First-principles data

We ran ωB97M-V/SMD//B3LYP-D4 on the first transition state in the aqueous cleavage of the Ge-Ge bond of Ge(GeH3)(OH)2-GeH3 (a cluster model of germanium) by HF (3 further explicit waters, etchant at 1 mol/L, associative path; at this point: Ge-F forms and 2 H transfers) and found that its Ge-Ge Wiberg bond order (bond to the leaving group) is 0.94, its IAO atomic charge at the Ge centre is 0.93 e, its leaving Ge atom charge (IAO) is 0.27 e and its WBI(Ge–F, forming) is 0.11.
When Ge dangling bond with two Ge and one O back bonds near the Ge(001)/Al2O3 interface (0.3 Å into the Ge from interface 2, the lower (001) face of Ge against Al2O3, total charge 0, reaction: Ge• + H2 → Ge-H + H) is calculated with r²SCAN+rVV10 (remark: one path at one site in one model; the released atom ends up bonded, not free; an end point may not be fully relaxed; the path dips below its start; not checked against measurements), the energy change of the reaction (products minus reactants) is 0.30 eV.
When one Kr atom in hydrogenated amorphous carbon (a-C:H) with 36% H (modelled as C96H54) (at one cell's bottleneck, centred 1.64 Å from the nearest atom of the undisturbed glass, closest contact Kr to H 2.14 Å) is calculated with PBE0-D3(BJ) on r²SCAN+rVV10 geometries (remark: not checked against measurements; the glass is a bond-switching model), the permeation barrier (highest point on the lowest-barrier path through the glass, relative to the free gas) is 2.32 eV and the migration energy Em (deepest site to the peak of the lowest-barrier path across the glass) is 2.69 eV.
When Si substituting for Co at the coincidence interface of Si-terminated CoSi2(111) with bcc Ta(110) (one antisite atom per 1.22 nm², matched at 5:8 surface cells, rotated by 24.7°, Ta strained by 0.5% and -1.5%) is calculated with DFT (PBEsol) (remark: the same calculation in r2SCAN missed its lab check; an idealized interface, with no sites tried inside the Ta; the conductor would break within itself first), the Rice–Wang ΔW_sep per antisite atom, antisite on the Ta fracture surface (negative = embrittling) is -0.51 eV.
When an ordered alloy with C substituting for 1 of 8 In atoms in InP (F-43m) (charge-neutral In7CP8 cell with F-43m symmetry, sheared on the (111) plane in the [11-2] direction, remaining stresses relaxed to zero) is calculated with RPBE (remark: not checked against measurements; the pure host may fail in another way; earlier instabilities weren't tested), the solute-induced relative change in the ideal shear strength (ISS) of the host is -42.5 %.
When the aqueous cleavage of the Ti-N bond of Ti(OH)3-NHTi(OH)3 (a cluster model of the oxidised surface of a nitride of Ti) by two HF (pathway with the new ligand coordinating to the metal first, 3 additional explicit waters, preformed etchant complex at 1 mol/L) is calculated with r²SCAN-D4/SMD//B3LYP-D4 (remark: this method missed its lab check; rough, as its top isn't a saddle; the metal has fewer neighbors than in many solids, so may react far more easily than its film; the metal may hold too few waters; ωB97M-V's barriers on metals are below measured ones; forms with a further bridge, which can be much lower, were left out), the Gibbs free energy of activation ΔG‡ at 25 °C for the greatest climb from the reactants or any previously reached minimum is 37.2 kJ mol⁻¹ and the log10 k (Eyring, per bond, k in s⁻¹, 25 °C, 1 M preassociated etchant) is 6.3.
When the gas-phase dissociation W(CO)4(SMe2) → W(CO)3(SMe2) + CO is calculated with B2GP-PLYP-D3(BJ)//ωB97X-D3(BJ) (remark: not checked against measurements), the D_0 is 2.06 eV.
We ran r²SCAN+rVV10 on one Ga atom on a free-standing h-BN monolayer with a four-atom vacancy (one N atom plus its three nearest neighbors removed) (remark: this method missed its lab check) and found that its maximum binding energy over all sites, relative to the free atom (positive = bound) is 6.79 eV, its formation energy at the most stable site, referenced to bulk Ga is -3.75 eV and its energy at the global minimum site vs. adatom on the pristine sheet is -6.46 eV.
We ran LC-ωPBE-D3(BJ)/SMD//B3LYP-D4 on the Si–N bond-breaking reaction between NH2O⁻ and a cluster mimicking silicon nitride (SiF3-N(SiH3)2) under aqueous conditions (microsolvated by 3 extra waters, 1 mol/L etchant, associative route) (remark: this method missed its lab check; in ωB97M-V/SMD it lies below a neighboring minimum, so is no barrier from that side) and found that its Gibbs free energy of TS6 (Si-N bond cleavage) relative to the separated reactants at 25 °C is -65.9 kJ mol⁻¹.
When the gas-phase dissociation InMeF2 → InF2 + CH3 is calculated with PBE0-D3(BJ)//ωB97X-D3(BJ) (remark: not checked against measurements), the D_0 is 2.62 eV.
When the fragmentation of adsorbed Ti(C6H6)2 into Ti(C6H6) and C6H6 adspecies on Si-terminated TiSi2(111), Strukturbericht C54 is calculated with harmonic transition-state theory on r²SCAN+rVV10//rev-vdW-DF2 (remark: the same calculation in rev-vdW-DF2 missed its lab check on barriers; the saddle is mainly another motion than the bond's breaking), the log10 of the forward rate coefficient in s⁻¹ at 200 °C is 6.4, the log10 of the forward rate coefficient in s⁻¹ at 300 °C is 7.6, the log10 of the forward rate coefficient in s⁻¹ at 400 °C is 8.5, the log10 of the reverse rate constant in s⁻¹ at 300 °C, per site at unit coverages is -6.2 and the base-10 logarithm of the reactive sticking coefficient at 300 °C is -0.5.
When a primary knock-on oxygen atom in MgO (Fm-3m) (PKA coordinated by 6 Mg, 184-atom supercell, 0 K, recoil direction [0.59 -0.85 -1], 46° from the direction to a bonded neighbor, impact parameter 0.8 Å with the Mg atom 3.5 Å ahead, single trajectory, PKA energy 35.7 eV) is calculated with HSE06 on r²SCAN geometries (remark: not checked against measurements), the maximum potential energy along the trajectory relative to the perfect crystal is 27.33 eV.
When H at the O position in alpha-Ga2O3 (R-3c) (+1 charge state, 1 × 10²⁰ defects per cm³, excluding phonon scattering by free carriers) is calculated with HSE06 (partly with r²SCAN force constants) + T-matrix and Boltzmann transport (remark: the same calculation in r2SCAN missed its lab check on dopants that give free carriers; the defect's scattering is probably a little low), the in-plane (⊥ c) lattice thermal conductivity at 300 K is 13.3 W/m·K and the lattice contribution to the thermal conductivity in the c direction at 300 K is 14.6 W/m·K.
When a Ga atom (with a share of the trapped electrons; neighbours O at 1.88, 1.91 and 1.93 Å; nearest metal Ga at 2.67 Å; 1.6 Å from the defect) at an O vacancy (charge 0; the missing O was bonded to 2 Ga and 1 Zn; nearest metals Ga at 1.6 Å, Ga at 1.7 Å, Zn at 2.6 Å, Ga at 3.3 Å and Zn at 3.5 Å) in low-density amorphous structure of InGaZnO4 at 5.24 grams per cubic centimetre is calculated with HSE06 ΔSCF on r²SCAN geometries (remark: not checked against measurements; a learned potential made the glass), the EB(Ga 2p) − ⟨EB(Ga 2p, defect-free film)⟩ is -0.02 eV.
When the gas-phase dissociative ionization e⁻ + Zn(OH)(Me-amd) → Zn(Me-amd) + OH⁺ + 2 e⁻ (Me-amd: N,N'-dimethylacetamidinato) is calculated with PBE0-D3(BJ)//ωB97X-D3(BJ) (remark: not checked against measurements), the minimum energy thermochemically required for the reaction at 0 K is 17.06 eV.
We ran binary-encounter-Bethe (BEB) theory on Hartree-Fock orbitals with an ωB97M-V threshold on gaseous GeMe2Br2 (name: dibromodimethylgermane) (remark: not checked against measurements) and found that its maximum total electron ionization cross section σ_max is 16.8 Å² and its electron kinetic energy at the ionisation cross-section peak (E_peak) is 65 eV.
We ran HSE06 on r²SCAN+rVV10 geometries on tetragonal (P42/nmc) Hf0.5Zr0.5O2 with Y on 3.12% of the cation sites, Sc on 3.12% of the cation sites and compensating vacancies on 1.56% of the O sites (stress-free, one quasi-random Hf15Zr15YScO63 cell) (remark: not checked against measurements) and found that its highest occupied electronic level measured from that of the polar Pca2_1 structure, with energies lined up at the anions is -0.11 eV and its CBM position referenced to the CBM of the polar Pca21 phase, using anion alignment is 0.55 eV.
We ran r²SCAN ΔSCF on r²SCAN+rVV10 geometries on a surface Ru atom (bonded to 6 Al and 4 Ru, and to 2 O of the adsorbate; 0.1 Å above the adsorbate-free surface's top heavy atom) beside reacted O3 (split into 3 × O (on Al and Ru)) on bare RuAl (110) substrate (surface coverage 1.00 nm⁻²) (remark: its lab check passed, but had no case like this; its calibration, in a metal, may not carry over; other products may be lower) and found that its Ru 3d5/2 binding energy (referenced to the Fermi level, calibrated to one measured line) is 279.49 eV.
When the gas-phase reaction Hf(CH3)2Cp2 + cyclo[OSiH2OSiH2OSiH2] → Hf(OSiH2OSiH2OSiH2CH3)(CH3)Cp2 (second reactant: a molecular model of a siloxane ring of three Si; surface modeled: silica) is calculated with r²SCAN-D4//ωB97X-D3(BJ) (remark: not checked against measurements), the enthalpy barrier at 298 K with respect to the free reactants on the singlet potential energy surface is 77.2 kJ mol⁻¹.
When the reaction C6H13S* + H2O → HexSH + OH* at a full inhibitor layer of hexanethiol (bound by HexSH → C6H13S* + ½ H2; 5.7 per nm²) on bare Ru(0001) (1.57 nm² cell, gas at 10 Pa) is calculated with transition-state theory on r²SCAN+rVV10 (remark: this method missed its lab check on layers' densities and losses; a higher saddle may lie on the way), the Arrhenius activation energy for reaction from the adsorbed state (250 °C) is 1.26 eV, the log10 A (s⁻¹), reaction from the adsorbed state, 250 °C is 12.1, the log10 of the forward rate constant from the adsorbed state (s⁻¹) at 250 °C is -0.1, the log10 kr (reverse reaction, kr in s⁻¹) at 250 °C is 11.8 and the log10 of the reaction probability per impingement at T = 250 °C is -21.5.
When an isolated neutral Cu–In atom pair (lowest state found, head-on (180° c.m. scattering), c.m. energies) is calculated with scalar-relativistic LDA (remark: not checked against measurements), the distance of closest approach r0 at E = 1000 eV is 0.620 Å and the distance of closest approach r0 at E = 3000 eV is 0.4488 Å.
When one H2O molecule in a-SiO2 (bottleneck geometry for a single cell: centre to nearest atom of the empty glass 2.18 Å, ring composition 11 Si and 11 O, shortest guest–glass separation H···O 1.71 Å) is calculated with transition-state theory on r²SCAN+rVV10 (remark: this method missed its lab check on average over such films; a learned potential made the glass; a lower path may be missing; the top is approximate, as no saddle converged; uncertain by an order of magnitude or more; a real film may be far more permeable), the log10 P at 200 °C for that cell (dilute-gas permeability P in mol/(m·s·Pa)) is -17.3, the log10 P at 400 °C for that cell (dilute-gas permeability P in mol/(m·s·Pa)) is -16.5 and the log10 P at 900 °C for that cell (dilute-gas permeability P in mol/(m·s·Pa)) is -15.5.
When Al on C's site in C (Fd-3m) (net spin 2 μB at charge +1 and 1 μB at charge 0) is calculated with HSE06 hybrid DFT (remark: from an extrapolated curve; such barriers missed their lab check, and real ones can be far lower), the Marcus activation energy for hole capture by the defect in charge state 0 is 0.02 eV.
When the gas-phase dissociative ionization e⁻ + SbO2Br → SbO2⁺ + Br + 2 e⁻ is calculated with B2GP-PLYP-D3(BJ)//ωB97X-D3(BJ) (remark: not checked against measurements; a ground state's spin is unsure), the minimum energy thermochemically required for the reaction at 0 K is 12.39 eV.